First-principles data

Task: estimate the TPSS result for Ge5As3 in Pm-3m.
Answer: D(E) averaged from about 0.4 eV below to about 0.4 eV above EF 0.435 states/eV per atom